formula & space group & theory & result \\
\hline
PbHgF6 & R-3 & r2SCAN & cell volume per atom 16 Å³ per atom \\
Tl2SrCl4 & I4/mmm & r2SCAN & low-frequency dielectric constant 13 \\
cubic KBH4 & F-43m & HSE06 & calculated E$_{gap}$ 7.5 eV \\
In$_{3}$AsSe$_{2}$S & R3m, no. 160 & HSE06+D3 & calculated direct gap E$_{g}$^dir 1.09 eV; volumetric mass density 5.63 g/cm^3; ΔE vs. competing phases 25 meV atom⁻¹ \\
Pb$_{13}$Ca$_{4}$NaSb$_{2}$ & P4/m, no. 83 & r2SCAN & ΔH$_{f}$ -0.4 eV atom⁻¹ \\
RuLi$_{2}$N & P6/mmm, no. 191 & PBE & volumetric mass density 4.89 g/cm^3; ΔE vs. competing phases 179 meV atom⁻¹; crystal binding energy relative to isolated atoms 3.94 eV atom⁻¹; electronic density of states at the Fermi level N(E$_{F}$) 0.50 per eV per atom \\
ZnTi$_{2}$N MAX phase & - & PBEsol with the coupling to phonons & Sommerfeld constant γ 6.89 mJ/(mol K²) \\
dilithium diselenide & P6$_{3}$/mmc, no. 194 & HSE06 & calculated direct gap E$_{g}$^dir 1.09 eV \\